Formula & Case & Functional & Remark & Ru 3d5/2 chemical shift referenced to the substrate's own Ru 3d5/2 line [eV] \\
\hline
clean (110) surface of RuAl & surface Ru atom (bonded to H, 6 Al and 4 Ru; 0.1 Å above the adsorbate-free surface's top heavy atom) beside reacted MeSH (split into CH3S (on Ru) and H (on Ru)), surface coverage 1.00 nm⁻² & RPBE ΔSCF on r2SCAN+rVV10 geometries & its lab check passed, but had no case like this; other products may be lower & -0.06 \\